{"formula": "Fe4Ni", "sg": "Fmmm", "xc": "WC", "density of states within about 0.4 eV of the Fermi level [states/eV per atom]": 0.984, "spin polarisation near the Fermi level [%]": -5.38, "largest spin moment on one atom [μB]": 2.419}
{"formula": "C15 Be2Cu", "case": "Pd_Cu defect, 6.25% Pd", "xc": "BLYP", "density of states within about 0.4 eV of the Fermi level [states/eV per atom]": 0.165}
{"formula": "WTiSi2", "sg": "P-6m2", "case": "Ga_Si defect, 5.56% Ga", "xc": "r²SCAN", "density of states within about 0.4 eV of the Fermi level [states/eV per atom]": 0.468}
{"formula": "CuInSSe", "sg": "P3m1", "xc": "PBE", "density of states within about 0.4 eV of the Fermi level [states/eV per atom]": 0.218}